Simulation summary

| compound | case | method | remark | net Bader charge on the Hf atom [e] | sum of the Bader charges of the ligands [e] | outward displacement of the Hf atom [Å] | smallest bond length linking the hafnium atom to the surface [Å] | number of bonds anchoring the hafnium atom to the surface that remain |
|---|---|---|---|---|---|---|---|---|
| bare amorphous HfO2 | top Hf atom (originally bonded to 5 O) carrying 3 Me2amd (the surface has 3 H on its O atoms; Me2amd = N,N'-dimethylacetamidinate), 1.19 nm² cell | r2SCAN+rVV10 | crowded by its periodic images; one patch of a glass that a learned potential made | 2.65 | -1.95 | 2.45 | 2.07 | 2 |